PBEsol predicts that Zn6SSe2Te3 (space group Pmm2) has a computed band gap of 0.89 eV.